Calculated properties

SiO₂(101) (α-cristobalite, 4.9 single silanols/nm²), reaction O-ZnMe* + NH3 → O-Zn(NH2)* + CH4 (co-reactant's ligand exchange; following O-H* + ZnMe2 → O-ZnMe* + CH4; the grafted Zn is bonded to one O of the surface), simulation cell of area 1.63 nm² by RPBE//r2SCAN+rVV10 (remark: not checked against measurements) → ΔE_ads of the pre-reaction complex (negative when bound) -0.40 eV, reaction energy from separated reactants to separated products -0.19 eV, overall reaction energy at the most favourable site found (isolated reactants → isolated products) -0.33 eV, relative energy of the adsorbed product state before desorption (separated reactants = 0) 0.05 eV, gaseous product desorption energy -0.24 eV
hydroxylated monoclinic HfO₂(001) surface (7.6 bridging OH/nm²), Cl atom (bonded to Si; one of 2 alike) of intact adsorbed SiCl4, 0.95 nm⁻² coverage by HSE06 ΔSCF on r2SCAN+rVV10 geometries (remark: its lab check passed, but had no case like this) → Cl 2p3/2 core ionization energy (relative to the vacuum level of the surface with no adsorbate, calibrated using one experimental peak) 204.96 eV
AlH2Cp adsorbed on Al-terminated NiAl(100) by rev-vdW-DF2 (remark: this method missed its lab check; an adsorbate's ring lies on the surface, and has nearly left its metal) → formation energy (against AlH2Cp(g)) -3.44 eV, formation energy, ΔE_form, using solid Al, CH₄ gas and H₂ gas as references 3.15 eV
gaseous Mo(CH3N(CH3)NH)Br3 by ωB97X-D3(BJ) → molecular dipole moment 7.29 D
β-Si₃N₄(0001) substrate with reactive-site densities of 6.0 NH₂/nm² and 6.0 NH/nm², reaction N-Zr(NMe2)3* + NH3 → N-Zr(NH2)(NMe2)2* + HNMe2 (co-reactant's ligand exchange; following N-H* + Zr(NMe2)4 → N-Zr(NMe2)3* + HNMe2; the grafted Zr is bonded to one NH and one NH2 of the surface), surface supercell of 1.50 nm² by transition-state theory on RPBE//r2SCAN+rVV10 (remark: r2SCAN+rVV10 missed its lab check on barriers) → log10 of the reaction rate per free site in s⁻¹ from the gas at 1 Torr and 100 °C -10.4, log10 of the reaction rate per free site in s⁻¹ from the gas at 1 Torr and 200 °C -8.0, log10 of the reaction rate per free site in s⁻¹ from the gas at 1 Torr and 300 °C -6.4, log10 of the reaction rate per free site in s⁻¹ from the gas at 1 Torr and 400 °C -5.2, log₁₀ of the first-order rate constant for reaction from the adsorbed state, in s⁻¹, at 100 °C -3.0, log₁₀ of the first-order rate constant for reaction from the adsorbed state, in s⁻¹, at 200 °C 0.1
aqueous [Au(C2H3N3)2(H2O)2]³⁺, square planar, singlet, ligand bound by 2 ring N, protonated at ring N ×2; ligand, in any protonation state: 1,2,4-triazole by B3LYP-D4/C-PCM with no outer waters → highest ν_harm 3704 cm-1
In₂O₃ with an amorphous structure, O atom (neighbours In at 2.07 Å (which has 5 O), In at 2.08 Å (5 O), In at 2.11 Å (4 O)), quenched structure 7, no defects, broadening of 1 eV, energy axis shifted so the ZnO peak matches experiment by r2SCAN with a full core hole (remark: not checked against measurements; a learned potential made the glass) → X-ray absorption cross-section σ at O K-edge peak 1 of 4 1.12 Mb, O K-edge XAS peak cross-section (peak 2 of 4) 0.70 Mb, peak absorption cross section σ_peak at the oxygen K edge (3rd peak out of 4) 0.50 Mb, absolute height of the 4th of 4 oxygen K-edge XAS peaks 0.51 Mb
AlIr (space group Pm3̄m), substitutional Ni on the Ir site (NiIr) by r²SCAN → q_Bader(Ni) -1.05 e, local magnetic moment on Ni 0.36 Bohr magnetons, V_rel -2.7 Å^3, shortest Ni-Al interatomic distance 2.52 Å, shortest Ni-Ir interatomic distance 3.01 Å
C (space group Fd-3m), N on C's site next to Si on C's site, charge 0, Cs symmetry by RPBE at r2SCAN's lattice → average distance between the defect N atom and 2 neighboring C atoms 1.440 Å
amorphous InGaZnO4 (cooled at 3 K/ps), O atom (bonded to 1 In, 1 Ga and 1 Zn; 2.66 Å from the defect) at an O vacancy with one H 2.4 Å away (charge -1; as H on metal; the missing O was bonded to 2 Ga and 1 Zn; the metals nearest to the vacant site are Zn at 1.4 Å, Ga at 1.4 Å, Ga at 2.0 Å, Zn at 3.4 Å and Zn at 3.7 Å) by r²SCAN (remark: such values missed their lab check; a learned potential made the glass; it may ionize in a larger cell; metals trap two of the electrons, and in HSE06 such forms are almost never as stable as charge +1) → ¹⁷O QCC (C_Q) 5.32 MHz, quadrupolar asymmetry 0.78
pyridine adsorbed on AlN(10-10), with one NH2 on each top Al and one H on each top N, coverage 1.08 per nm², intact by RPBE-D3//r2SCAN+rVV10 (remark: not checked against measurements) → binding energy to the surface (negative if bound) -0.47 eV
wurtzite GaN (space group P6₃mc), complex formed by substitutional Mg on the Ga site and substitutional Al on the Ga site (MgGa–AlGa), charge 0, spin 1/2, about C1 symmetry, nucleus: Mg with 4 N at 2.04 to 2.05 Å, part of the defect, 2.05 Å from the atom with the most spin by HSE06 (remark: may not be the lowest state of this charge; not fully relaxed; the cell is far too small for this state; the isotropic part lacks core polarization) → ²⁵Mg principal hyperfine coupling constant of smallest magnitude 1.68 MHz, magnesium-25 hyperfine interaction along the principal axis of second-strongest coupling 2.18 MHz, principal value of A(²⁵Mg) with the greatest magnitude 2.19 MHz